Calculated properties

compound  system  method  remark  result
amorphous mixed oxide of indium, gallium and zinc in the atomic proportions 3:1:1  O atom (of those within 4 Å) whose 1s level changes most at an O vacancy (charge +2)  r²SCAN with half a core hole  such values missed their lab check; a learned potential made the glass; some sites aren't minima in HSE06; some sites include a lasting rearrangement of the glass  O K-edge NEXAFS onset shift from the defect-free reference at the same atom, averaged over 4 sites with 3 In nearest neighbors -0.11 eV; O K-edge NEXAFS onset shift from the defect-free reference at the same atom, averaged over 4 sites with 4 In nearest neighbors -0.52 eV; ΔE_onset(O K-edge), defect minus pristine at the same atom, mean of 5 sites bonded to 1 In, 1 Ga and 1 Zn -0.43 eV; O K-edge absorption centroid shift relative to the same atom without the defect, averaged over 34 sites -0.14 eV; lowest value over 34 sites of the oxygen K-edge X-ray absorption centroid shift, referenced to the same atom without the defect -0.48 eV; highest value over 34 sites of the oxygen K-edge X-ray absorption centroid shift, referenced to the same atom without the defect 0.19 eV
a-InGaZnO4 cooled at a rate of 3 × 10¹² K/s  O atom (neighbours Ga at 1.77 Å (which has 3 O), Zn at 1.96 Å (4 O), In at 2.19 Å (5 O); 3.48 Å from the defect) at an O vacancy (charge +2; the missing O was bonded to 1 Ga and 2 Zn; nearest metals Zn at 2.2 Å, Ga at 2.7 Å, Zn at 2.8 Å, Zn at 3.0 Å and Ga at 3.5 Å)  r²SCAN with a full core hole  such values missed their lab check; a learned potential made the glass; includes a lasting rearrangement of the glass  oxygen K-edge absorption threshold shift ΔE relative to the same atom in the absence of the defect -0.23 eV; ΔE_centroid (O K-edge XAS, relative to the same atom without the defect) -0.04 eV